Ta2PdSi2 [Immm] / DFT-HSE06 / theoretical energy band gap: 0.00 eV
NaLiBe2P2 [P-3m1] / DFT-HSE06 / theoretical energy band gap: 2.25 eV
HfZrNi4B4 [Cmmm] / OFR2 / theoretical energy band gap: 0.00 eV
LaCuSb [I41md] / DFT-HSE06 / theoretical energy band gap: 0.00 eV
Hg5S3Te2 [R3m] / DFT-PBEsol / theoretical energy band gap: 0.00 eV
AlGeTe3 [P-31m], at the lattice parameters of AlSiTe3 / optB86b-vdW / theoretical energy band gap: 0.72 eV
LaCuTe2 [Pmma] / DFT-HSE06 / theoretical energy band gap: 0.42 eV
RbNa2AgO2 [Pnnm] / mBJ / theoretical energy band gap: 3.37 eV